First-principles data

Within PET-OMat-S (machine-learned potential), Sb₂VZr₆ (P6̄2m) is found to have a single-crystal elastic constant C44 of 57.27 GPa, a Voigt-Reuss-Hill Poisson ratio ν_VRH of 0.322, a vL (polycrystal) of 4.656 km/s, a transverse wave speed cT in a polycrystalline solid of 2.388 km/s and a θD from elastic constants of 284.2 K.
SrZrSbAsO8 (Cm) was studied in DFT-HSE06 (remark: doubtful), where its hole effective mass mh* harmonically averaged over directions equals 2.826 m_0.
Within SevenNet-0 (machine-learned potential), CoScZn (Imma) is found to have a lowest optical phonon frequency at Γ (imaginary shown as negative) of 35.82 cm^-1.
Within DFT-r2SCAN, In3PAs2 (Pm) (Pm order with 50% unlike pairs) is found to have an enthalpy of formation of -0.4 eV/atom.